Calculated properties

Formula	Case	Method	Remark	Average ICOHP of intact back bonds to Si and Ti before modification, for surface Ti that bonds to 1 added I [eV]	Mean back-bond ICOHP after the modification step for surface titanium bearing 1 added I (intact bonds to silicon and titanium only) [eV]
reconstructed C54 TiSi$_2$(001) slab with 5.1 I per nm² adsorbed	1.57 nm² slab cell	r2SCAN+rVV10	a rebuilt layer, which a real surface needn't reach; from a provisional projection	-1.90	-1.50